r²SCAN+rVV10 run on tBuCOOH adsorbed on dried amorphous SiO2, with strained, exposed Si and 1.4 free OH per nm², coverage 0.69 per nm², reacted: split into C5H9O2 (on Si) and H (on O), 1 O-H bond opened (remark: this method missed its lab check; one small patch, and a learned potential made the glass; the surface is metastable, as it has a lower form; other products may be lower) finished: reactive adsorption energy E_ads vs. gas-phase adsorbate (more negative = stronger binding) = -3.06 eV